Crystal, Case, Method, Remark, Bader charge on the attacked S atom [e], Atoms-in-molecules (AIM) net charge of the leaving sulfur [e]
glassy GeS2, "reaction S-S + HBr → S-Br + H-S of one molecule with one S-S bond, at one 2.06 Å bond picked as typical, with the attacked S bonded to 2 S, and the leaving S to 1 S and 1 Ge at an angle of 96° to the bond, before the molecule comes", r2SCAN+rVV10, a learned potential made the glass, 0.02, -0.35